Simulation summary

Calculations on the band of the O-H stretch of hydrogen-bonded OH bonded to Mo (one mode per cell) at the reacting site after the step O-MoOCl3* + H2O → O-MoOCl2(OH)* + HCl (earlier: MoOCl4 binds at O-H and loses Cl as HCl) on α-cristobalite SiO2(101) with 4.9 single silanols per nm² (1.6 nm² cell) with r²SCAN+rVV10 (remark: such values missed their lab check in r2SCAN+rVV10; the product may have lower forms) yield a harmonic vibrational wavenumber ν̃ of 3125 cm^-1 and a harmonic vibrational frequency upon H-to-D isotopic substitution of 2282 cm^-1.